DFT results

Task: estimate the r2SCAN+D3(BJ)-ATM result for Ge2Pd4Si2Zr3 (C2/m).
Answer: N(E) within ~0.4 eV of EF 0.329 states/eV per atom

Q: What does rVV10 give for ordered HfTe1.5Se1.5 (Pm)?
A: The isotropic shear modulus μ (Hill approximation) is 18.03 GPa, the modulus of elasticity (Hill average) is 46.63 GPa, the frequency of the highest optical mode at Γ in the computed cell is 208.0 cm^-1, the ΔH_mix relative to HfTe3 (P-1) and HfSe3 (P-1) is 5.637 meV/atom and the Poisson's ratio (Voigt–Reuss–Hill average) is 0.293.

Task: estimate the HSE06 result for a sheet of CoBr2 (P-3m1) (1 layer).
Answer: net magnetic moment μ 1.00 μB/atom

Q: What does HSE06 give for a (001) film of Y2Pt6Al (about 12 Å thick (on the ordered crystal's own axes), with Au for the outermost Pt) (remark: doubtful)?
A: The N(E) within ~0.2 eV of EF is 0.390 states/eV per atom.